Calculated properties

HSE06 gives Br4 Cs1 F2 Tl1 V1 (I-4m2) a density of 4.321 g/cm³, a mean distance to the nearest neighbour of 2.518 Å, a lattice constant a of 7.701 Å, a lattice constant c of 9.665 Å and a mean distance from the Tl site to its 12 nearest neighbours of 3.733 Å.
HSE06+D3 gives Br2 Cl2 Na1 Tl1 (Cm) a density of 4.356 g/cm³, a mean distance to the nearest neighbour of 2.653 Å, a lattice constant a of 13.82 Å, a lattice constant b of 4.092 Å, a lattice constant c of 7.034 Å and a β of the conventional cell of 118.6 °.
PBEsol predicts that In1 Se1 Te1 Y1 (R3m) has a density of 5.757 g/cm³, a mean distance to the nearest neighbour of 3.009 Å, a lattice constant a of 4.191 Å, a lattice constant c of 23.34 Å and a mean distance from the Y site to its 6 nearest neighbours of 2.957 Å.
r2SCAN predicts that InAl3NSb3 (R3m) has a density of 4.637 g/cm³, a mean distance to the nearest neighbour of 2.409 Å, a lattice constant a of 4.183 Å, a lattice constant c of 40.78 Å and a mean distance from the N site to its 4 nearest neighbours of 2.317 Å.
r2SCAN gives the platinum zinc indium silicide Pt₂Zn₄InSi (P-6m2) a density of 10.07 g/cm³, a mean distance to the nearest neighbour of 2.558 Å, a lattice constant a of 4.349 Å, a lattice constant c of 7.997 Å and a mean distance from the In site to its 3 nearest neighbours of 2.511 Å.
PBEsol predicts that HfPb intermetallic (Cmcm) has a density of 14.00 g/cm³, a mean distance to the nearest neighbour of 2.986 Å, a lattice constant a of 4.177 Å, a lattice constant b of 5.132 Å, a lattice constant c of 8.537 Å and a mean distance from the Pb site to its 9 nearest neighbours of 3.167 Å.
r2SCAN gives BaSrHg2Sb2 (P-3m1) a density of 7.464 g/cm³, a mean distance to the nearest neighbour of 3.201 Å, a lattice constant a of 5.200 Å, a lattice constant c of 8.261 Å and a mean distance from the Hg site to its 3 nearest neighbours of 3.038 Å.
HSE06 gives Mg5BeNiS8 (Immm) a density of 2.846 g/cm³, a mean distance to the nearest neighbour of 2.397 Å, a lattice constant a of 6.970 Å, a lattice constant b of 7.255 Å, a lattice constant c of 10.28 Å and a mean distance from the S site to its first shell of neighbours of 2.509 Å.